Simulation summary

We ran DFT (r2SCAN) on RbKNa2Li12Si4O16 (space group I4/m) and found that its formation energy per atom is -2.51 eV atom⁻¹.

We ran DFT (r2SCAN) on HfFeIr4Zn2 (space group P4/mmm) and found that its formation energy per atom is -0.53 eV atom⁻¹.

When CeLi3Se3 (space group R-3, No. 148) is calculated with DFT (r2SCAN), the formation energy per atom is -1.71 eV atom⁻¹.

We ran DFT (r2SCAN) on NbPd2Ag (space group P4/mmm) and found that its formation energy per atom is -0.24 eV atom⁻¹.

When pyroxene CoSrGe2O6 is calculated with r2SCAN+U, the formation energy per atom is -2.15 eV atom⁻¹.

When AlHfRu2 (space group P4/mmm, No. 123) is calculated with DFT (r2SCAN), the formation energy per atom is -0.79 eV atom⁻¹.

We ran r2SCAN+U on TiFeLaSrO6 (space group F-43m, No. 216) and found that its formation energy per atom is -3.11 eV atom⁻¹.

We ran DFT (r2SCAN) on Ni7Ge2Si (space group I4/mmm, No. 139) and found that its formation energy per atom is -0.25 eV atom⁻¹.